HSE06-D3(BJ) on r2SCAN+rVV10 geometries run on one F atom on free-standing pristine graphene (remark: barely checked against measurements) finished: adsorption energy at the most favorable site (isolated-atom reference, positive if exothermic) = 1.24 eV, deepest-site binding energy relative to ½ F2 (negative if favourable) = -0.48 eV
G0W0@ωB97X-D3(BJ)//ωB97X-D3(BJ) run on gaseous Ga(CF3)2, name: bis(trifluoromethyl)gallium (remark: not checked against measurements) finished: IE of occupied level 13, numbered from the top with degenerate levels merged = 23.3 eV, IE of occupied level 14, numbered from the top with degenerate levels merged = 27.9 eV, IE of occupied level 15, numbered from the top with degenerate levels merged = 38.0 eV, IE of occupied level 16, numbered from the top with degenerate levels merged = 40.5 eV
rev-vdW-DF2 run on α-cristobalite SiO2(101) with a single-silanol density of 4.9 nm⁻², band of the symmetric C-H stretch of CH3 bonded to Si (3 modes per cell) at the reacting site before the step O-SiMe3* + ZrCp(NMe2)3 → O-Zr(C5H5)(NMe2)2* + SiMe3(NMe2) (earlier: SiMe3(NMe2) binds at O-H and loses NMe2 as HNMe2), lateral cell size 1.6 nm² finished: d_avg of the bonds involved in the stretching mode = 1.103 Å
HSE06 run on monoclinic HfO2, Ta-for-Hf substitution neighboring N at an interstitial site, charge +1, spin 1/2, about C1 symmetry, nucleus: O with 1 Ta at 2.00 Å and 2 Hf at 2.09 to 2.14 Å, 2.93 Å from the atom with the most spin (remark: this charge is never the stable one; the sign means little, as η is near 1) finished: ¹⁷O quadrupolar coupling constant C_Q = -2.25 MHz, electric field gradient asymmetry parameter = 0.97
r2SCAN on HSE06 geometries run on monoclinic O2Zr (P2_1/c), Mg-for-Zr substitution neighboring H at an interstitial site, charge 0, spin 1/2, about C1 symmetry, nucleus: Zr with 7 O at 2.05 to 2.31 Å, 2.12 Å from the atom with the most spin (remark: this charge is never the stable one; the isotropic part lacks core polarization; in a test radical the isotropic part was over 25% off the all-electron value) finished: ⁹¹Zr dipolar hyperfine term T (A∥ = a_iso + 2T) = 0.41 MHz
harmonic transition-state theory on r2SCAN+rVV10//rev-vdW-DF2 run on the reaction HCHO* → HCO* + H* on Mo(110) precovered with 2.9 (CH3)3CN per nm², 1.75 nm² cell (remark: the same calculation in rev-vdW-DF2 missed its lab check on clean surfaces' barriers; any barrier to entering the layer is left out) finished: log10 of the unblocked reaction probability per gas-surface encounter at 300 °C (no blocking by the layer) = 0.0
DD-r2SCAN run on Si, substitutional N neighboring substitutional Se, most stable geometry for each charge state finished: (+1/0) thermodynamic transition level above the valence band edge = 0.98 eV, pressure coefficient of ε(+1/0) − E_V = -9 meV/GPa, d[E_C − ε(+1/0)]/dP = -8 meV/GPa
ωB97M-V//r2SCAN+rVV10 run on (111) surface of SrF2, reaction Sr* + 2 F* + HNMe2(g) → Sr vacancy + SrF(NMe2)(g) + HF(g) at a top Sr atom (originally bonded to 7 F), lateral cell area of 1.29 nm² (remark: r2SCAN+rVV10 missed its lab check on which materials etch) finished: overall energy of reaction per atom etched = 8.58 eV
ωB97X-D3(BJ) run on the transition state of the gas-phase ligand exchange SiHI2CH3 + Al(CH3)3 → SiI2(CH3)2 + AlH(CH3)2, singlet path finished: breaking Si–H bond length = 1.62 Å, Mayer bond index of the breaking Si···H bond = 0.49, breaking Al–C bond length = 2.15 Å, Mayer bond index of the breaking Al···C bond = 0.46, r(Si–C) for the bond being formed = 2.09 Å, Si–C Mayer bond order (forming bond) = 0.74
HSE06 run on alpha-Al2O3, Zn-for-Al substitution neighboring H at an interstitial site, N↑ − N↓ equivalent to 2 μB at q = +2 and 1 μB at q = +1 (remark: it has rearranged away from the named sites; one vibration describes it poorly; such barriers missed their lab check, and real ones can be far lower) finished: ΔE_b for hole capture, q = +1 (classical, from potential energy curves along the configuration coordinate) = 0.25 eV
ωB97M-V/C-PCM//B3LYP-D4 run on the aqueous cleavage of the Si-Si bond of Si(OH)-Si at a corner of a ten-atom cage cut from silicon and capped with H, as on a (111) face (a cluster model of silicon) by F⁻ with NH4⁺, 3 further explicit waters, etchant at 1 mol/L, its parts already together, associative path (remark: this method missed its lab check) finished: largest free energy barrier at 25 °C measured from the reactants or any preceding minimum = 67.0 kJ mol⁻¹, base-10 logarithm of the per-bond Eyring rate in s⁻¹ at 25 °C and a pre-associated etchant concentration of 1 mol L⁻¹ = 1.1
DD-PBE0 on HSE06 geometries run on hexagonal La2O3 (P-3m1), Ge-for-La substitution neighboring a N-for-O substitution, charge +3, spin 1/2, on the O site with 4 La at a mean 2.39 Å, about C1 symmetry, nucleus: La with 7 O at 2.32 to 2.85 Å and 1 N at 2.86 Å, 2.86 Å from the atom with the most spin (remark: the isotropic part lacks core polarization) finished: ¹³⁹La isotropic hyperfine coupling constant = -15.3 MHz, anisotropic ¹³⁹La hyperfine coupling constant b (A∥ = a + 2b) = 3.27 MHz